r2SCAN-D4//ωB97X-D3(BJ) gives the gas-phase ion-pair formation e⁻ + BMeCl2 → BCl2⁺ + CH3⁻ + e⁻ (remark: not checked against measurements) a thermodynamic threshold energy at 0 K of 11.78 eV.
r2SCAN-D4//ωB97X-D3(BJ) predicts that the process LuOF(g) + e⁻ → LuF(g) + O⁺(g) + 2e⁻ (remark: not checked against measurements) has a thermodynamic threshold energy at 0 K of 19.35 eV.
r2SCAN-D4//ωB97X-D3(BJ) predicts that the gas-phase dissociative electron attachment e⁻ + ZnMe(dmp) → ZnMe + dmp⁻ (dmp: 3-dimethylaminopropyl) (remark: not checked against measurements) has a thermodynamic threshold energy at 0 K of 3.24 eV.
ωB97M-V//ωB97X-D3(BJ) predicts that the gas-phase dissociative ionization e⁻ + RhClBr → RhCl⁺ + Br + 2 e⁻ (remark: not checked against measurements) has a thermodynamic threshold energy at 0 K of 11.47 eV.
B2GP-PLYP-D3(BJ)//ωB97X-D3(BJ) predicts that the gas-phase dissociative ionization e⁻ + BMe2(OSiH3) → BMe2 + SiH3O⁺ (rearranged) + 2 e⁻ (remark: not checked against measurements) has a thermodynamic threshold energy at 0 K of 12.54 eV.
PBE0-D3(BJ)//ωB97X-D3(BJ) gives the gas-phase ion-pair dissociation e⁻ + SOF4 → SOF3⁺ + F⁻ + e⁻ (remark: not checked against measurements) a thermodynamic threshold energy at 0 K of 9.09 eV.
PBE0-D3(BJ)//ωB97X-D3(BJ) gives the gas-phase dissociative ionization e⁻ + Sn(nBu)Cl2 → SnCl2 + nBu⁺ (rearranged) + 2 e⁻ (remark: not checked against measurements) a thermodynamic threshold energy at 0 K of 7.96 eV.
B2GP-PLYP-D3(BJ)//ωB97X-D3(BJ) gives the gas-phase dissociative electron attachment e⁻ + ZnCl2(PMe3) → ZnCl2⁻ + PMe3 (remark: not checked against measurements) a thermodynamic threshold energy at 0 K of 0.02 eV.
r2SCAN-D4//ωB97X-D3(BJ) predicts that the gas-phase ion-pair dissociation e⁻ + CrH2 → CrH⁺ + H⁻ + e⁻ (remark: not checked against measurements) has a thermodynamic threshold energy at 0 K of 9.32 eV.
PBE0-D3(BJ)//ωB97X-D3(BJ) predicts that the gas-phase dissociative ionization e⁻ + HfCl4(PH3) → HfCl4⁺ + PH3 + 2 e⁻ (remark: not checked against measurements) has a thermodynamic threshold energy at 0 K of 11.68 eV.
B2GP-PLYP-D3(BJ)//ωB97X-D3(BJ) predicts that the gas-phase dissociative electron attachment e⁻ + HfF4(NHMe2) → HfF4⁻ + HNMe2 (remark: not checked against measurements) has a thermodynamic threshold energy at 0 K of 0.88 eV.
CCSD(T)//ωB97X-D3(BJ) gives the reaction WSCl3(g) + e⁻ → WCl3⁺(g) + S(g) + 2e⁻ (remark: not checked against measurements; some of this molecule's thresholds have a large triples correction; a ground state's spin is unsure) a thermodynamic threshold energy at 0 K of 13.20 eV.